[SCAN+rVV10] tetragonal Cu2 Mg1 Y2 (P4/mbm), (100) slab, 3.8 Å thick layer (remark: doubtful: it includes the strain energy of another functional's geometry): surface energy = 1.41 J/m^2
[r²SCAN] monoclinic Al1 As1 Ga2 Sb2 (Pm), Zn_Ga (site 1 of 4), site fraction 1/8: energy of substitution = 0.57 eV
[PBEsol] tetragonal Mn1 Ni3 Zn2 (P4/mmm): density of states within about 0.4 eV of the Fermi energy = 0.558 states/eV per atom, near-E_F spin polarization = -1.88 %, largest on-site spin moment = 3.274 Bohr magnetons
[PBEsol] orthorhombic La4 S1 Sb1 Se2 (Imma), neutral V_Sb, 32 atoms per supercell: density of states within about 0.4 eV of the Fermi energy = 0.591 states/eV per atom
[r2SCAN+rVV10] orthorhombic Au3 Cr3 Pt2 (Cmmm) (remark: not the ground state): magnetic moment per atom = 1.56 μB per atom
[HSE06] Si2GeSn (Fmm2), (010) surface, 14.5 Å film, hydrogen-capped: electron affinity (EA) = 3.63 eV
[PET-OMAD-S (machine-learned potential)] chalcopyrite BeGeN2, (110) slab, 5.9 Å thick layer: surface energy = 2.17 J/m^2
[HISS] monoclinic potassium hexafluoroarsenate (C2/m), (010) slab, 3.8 Å thick layer: calculated bandgap = 9.82 eV
[PET-OMat-S (machine-learned potential)] tetragonal Ru8 Sc2 Ta1 V5 (I4/mmm): volume per atom = 14.6 Å³ per atom
[PBEsol+D3(BJ)] AgZnGaSe3 (Cm), (010) surface, 6.0 Å film (remark: doubtful: it includes the strain energy of another functional's geometry): surface energy = 0.67 J/m^2
[PET-OMAD-S+D3(BJ) (machine-learned potential)] monoclinic Al1 As3 Ga2 (C2), (100) slab, 12.0 Å thick layer: surface energy = 1.00 J/m^2
[LDA] tetragonal B2 C1 V5 (I4/mcm), Ti_V (8-fold site), 5% Ti substitution: density of states within about 0.4 eV of the Fermi energy = 0.553 states/eV per atom
[MACE-MPA-0 (machine-learned potential)] orthorhombic Al4 Cu2 Ni1 Ru1 (Amm2), Si_Al (site 1 of 2), site fraction 1/16: energy of substitution = 0.58 eV
[HSE06] trigonal C5 Nb1 Si3 Ta1 (P3m1), neutral Ta_Nb, supercell size: 40 atoms, reference: pure elements (remark: doubtful: it includes the strain energy of another functional's geometry): ΔE_f = -0.17 eV
[r²SCAN] tetragonal Ag8 Au1 (I4/mmm), (110) slab, 18.2 Å thick layer: workfunction = 4.24 eV
[r²SCAN] cubic Au1 Bi1 Ca2 (Fm-3m), (110) slab, 5.3 Å thick layer: electron affinity (EA) = 2.95 eV
[PBEsol] tetragonal In5 S8 (I-4m2), Al_In (4-fold site), site fraction 1/10: density of states within about 0.4 eV of the Fermi energy = 0.639 states/eV per atom
[PBEsol+DMFT] Co5Al (P-62m): max. long-lived d moment (PM state) = 0.673 Bohr magnetons, max. instantaneous d moment = 1.564 Bohr magnetons
[HSE06] Ag2CdSiSeTe3 (Cm): lattice parameter a = 8.699 Å, cell length b = 8.819 Å, unit cell dimension c = 7.605 Å, D_calc = 5.626 g/cm³, mean NN distance = 2.533 Å, lattice angle β of the conventional cell = 124.1 deg
[CAM-B3LYP] cubic Al1 Cr1 Hf1 Ru1 (F-43m), Mo_Cr, site fraction 1/8 (remark: doubtful: the moment doesn't fit the electron count, so bands are partly filled on this k-mesh): calculated highest occupied to lowest unoccupied eigenvalue gap = 0.000 eV, total spin magnetic moment of the cell = 23.25 Bohr magnetons, largest on-site spin moment = 3.439 Bohr magnetons
[PBEsol] trigonal B6 Nb2 Sc1 (P-31m): density of states within about 0.4 eV of the Fermi energy = 0.219 states/eV per atom
[r²SCAN] Pd2B (Pnnm), Cu substituting for Pd, 1 in 16: energy of substitution = 1.07 eV
[PBEsol] tetragonal N1 Sc4 Si2 (I4/mmm): volume per atom = 17.6 Å³ per atom
[WC] tetragonal tin arsenide (I4mm): density of states within about 0.2 eV of the Fermi energy = 0.266 states/eV per atom, mean Fermi speed = 13.31 10⁵ m/s
[PBEsol] A15 V3Ir: density of states within about 0.4 eV of the Fermi energy = 0.829 states/eV per atom
[PET-OMat-S (machine-learned potential)] MgY2CoC (P4/mmm): G_H = 46.62 GPa, VRH Young's modulus = 119.3 GPa, elastic stiffness constant C11 = 178.2 GPa, elastic stiffness constant C12 = 19.83 GPa, elastic stiffness constant C13 = 45.18 GPa, elastic stiffness constant C33 = 255.9 GPa
[HSE06] Bi3GaO6 (P21/c) (remark: doubtful: it includes the strain energy of another functional's geometry): ΔH_f = -1.18 eV atom⁻¹
[LDA] monoclinic ordered In0.5Ga0.5As0.875Sb0.125 (Pm): calculated highest occupied to lowest unoccupied eigenvalue gap = 0.000 eV
[PET-OMat-S (machine-learned potential)] monoclinic ordered Y2CoIn0.5Ga1.5 (Cm): G_H = 22.67 GPa, VRH Young's modulus = 61.34 GPa, highest Gamma-point phonon wavenumber of the calculated cell = 200.9 cm⁻¹, Hill-averaged Poisson ratio = 0.353, longitudinal sound velocity v_l (polycrystalline) = 4.005 km/s, transverse acoustic velocity v_T in polycrystalline form = 1.911 km/s
[PBEsol] cubic perovskite silver niobate: calculated bandgap = 1.40 eV [lab value: AgNbO3 (phase not stated): band gap 2.8 eV (approximate)]
[PBEsol] hexagonal C1 Sc1 Se1 Y1 (P63mc), (11-20) slab, 7.2 Å thick layer: VBM depth below vacuum = 3.82 eV
[BEEF-vdW] hexagonal Al1 Ga2 Y6 (P-62m), (10-10) slab, 20.2 Å thick layer (remark: doubtful: it includes the strain energy of another functional's geometry): surface energy = 1.04 J/m^2